Simulation summary

formula  space group  case  theory  remark  result
first transition state in the aqueous cleavage of the Si-O bond of Si(CH(CH3)2)(OH)2-OSiH3 (a cluster model of a low-k film or a silane's monolayer) by HF with H3O⁺  -  3 further explicit waters, etchant at 1 mol/L, its parts already together, associative path; at this point: Si-F forms and 2 H transfers  B3LYP-D4/C-PCM  -  distance between the central Si and the leaving O 1.625 angstrom; imag. freq. (abs. value) 290 cm-1; Si···F distance for the bond being formed 2.214 angstrom; ∠(forming bond, bond to LG) 83 deg
zinc blende ZnSe  F-43m, cubic  C at an interstitial site, μ_i = μ_i(pure element) for every species  HSE  a lower state may be missing; not checked against measurements  formation energy with the Fermi level at midgap 5.83 eV; equilibrium charge state for a mid-gap Fermi level 0.00 e; E_form at the VBM (q = +3) 4.38 eV; E_form at the VBM (q = +2) 4.39 eV; E_form at the VBM (q = +1) 4.85 eV; E_form at the VBM (q = 0) 5.83 eV
zinc blende indium phosphide  -  C incorporated on the In sublattice, defect charge +1, concentration 1e20 cm⁻³, carrier-phonon scattering not included  HSE06 (partly with r2SCAN force constants) + T-matrix and Boltzmann transport  the same calculation in r2SCAN missed its lab check on dopants that give free carriers  mean rate of pure mass-difference scattering of phonons by defects at 0.5 THz 0.035 ns⁻¹; mean rate of pure mass-difference scattering of phonons by defects at 1 THz 0.59 ns⁻¹; mean rate of pure mass-difference scattering of phonons by defects at 1.5 THz 3.5 ns⁻¹; mean rate of pure mass-difference scattering of phonons by defects at 2 THz 14 ns⁻¹; mean rate of pure mass-difference scattering of phonons by defects at 3 THz 73 ns⁻¹
a single W adatom on one layer of pseudomorphic Ag on Mo(110)  -  -  transition-state theory on RPBE with r2SCAN+rVV10's prefactor  not checked against measurements; the clean slab's structure differs between functionals; the added element's arrangement is assumed  hopping rate per path in the easiest direction at 25 °C 1.1e+08 s⁻¹; hopping rate per path in the easiest direction at 100 °C 7.5e+08 s⁻¹; hopping rate per path in the easiest direction at 250 °C 6.9e+09 s⁻¹; hopping rate per path in the easiest direction at 400 °C 2.4e+10 s⁻¹